Calculated properties

## Ge2SiH, nanosheet, outermost H replaced by Cl
DFT-HSE06 results
E_vac − E_CBM: 4.80 eV

## GaIn2AsSb2 (0 1 0) surface (Imm2, #44), 19.9 Å thick film
HSE06+D3(BJ) results
E_vac − E_CBM: 4.40 eV

## ordered MoS0.5Te1.5 (Pmc2_1, #26), nanosheet, layer count 2
rev-vdW-DF2 results
remark: doubtful
E_vac − E_CBM: 3.87 eV

## PbSnSTe (11-20) surface (R3m, #160), 8.8 Å thick film
DFT-PBE results
E_vac − E_CBM: 3.59 eV